Simulation summary

At the r2SCAN level, monoclinic RhScY [P2₁/m] shows a width of hyperbolic range of 0.00 eV and a mean interband ε2 from 800 to 2500 nm of 27.
According to r2SCAN, tetragonal Sn₂AgPdLa [P4/nmm] has a colour CIELAB (L*) of 75, a colour CIELAB (a*) of 1, a colour CIELAB (b*) of 6 and a colour CIELAB (C*) of 6.